According to DFT-PBE, lanthanum manganese titanium oxide (La2MnTiO6) (Fm-3m) has a net magnetization of 0.10 μ_B/atom.

At the HSE06@PBE level, ordered InGa0.5Al0.5O3 (R3) (-2.25% strain along the [1-100] axis, no transverse cell relaxation) shows a computed energy band gap of 3.91 eV.